* diamond cubic elemental silicon (space group No. 227), carbon-gold pair (C(i)–Au(Si)), charge -2, spin 1/2, about Cs symmetry, nucleus: Si with 4 Si at 2.30 to 2.36 Å, 3.35 Å from the atom with the most spin, mean of 2 alike: r2SCAN on HSE06 geometries (remark: another electronic state than HSE06's; the isotropic part lacks core polarization) ²⁹Si a_iso -44.7 MHz, anisotropic ²⁹Si hyperfine constant b (A∥ = a + 2b) -5.73 MHz